Crystal	Space group	Functional	Remark	Energy of mixing from Hf2TiSe6 and Hf2TiS6 in the R-3 structure [meV/atom]
Hf2TiSe4S2	P-1	optB88-vdW	doubtful: it includes the strain energy of another functional's geometry	1.561